First-principles data

Crystal; System; Method; Remark; Result
amorphous HfO₂ sandwiched between TiN(001) electrodes; "Ti atom (bonded to 5 N at 2.00 to 2.16 Å and 1 F at 2.17 Å; bonded to the added F; in the electrode's outer plane) at F on O's site (2.0 Å into the amorphous HfO2 from the electrode's outer plane) in a stack"; LAK ΔSCF on r²SCAN geometries; "atoms' shifts narrowly missed their lab check; one small model of the interface; the stack has a lower, rebuilt form"; "Ti 2p3/2 core-electron binding energy (CEBE) from the Fermi level, with one-line calibration to experiment 454.98 eV; Ti 2p core-electron binding energy (CEBE) minus its mean inside the electrode without the defect -0.07 eV"
pristine (101) facet of anatase TiO₂; "surface Ti atom (bonded to 5 O, and to N of the adsorbate; 0.6 Å below the adsorbate-free surface's top heavy atom; one of 3 alike) beside the adsorbed product of the step Ta(NMe2)5 → Ta(NMe2)4* + NMe2*, θ = 0.86 nm⁻²"; r²SCAN ΔSCF on r²SCAN+rVV10 geometries; "its lab check passed, but had no case like this; its calibration, in a metal, may not carry over; the product may have lower forms; less sure, as electrons probably drifted into a level that the hole pulls down; less sure for a transition metal in a compound"; EB(Ti 2p3/2) (adsorbate-free surface E_vac = 0, calibrated to one experimental line) 463.04 eV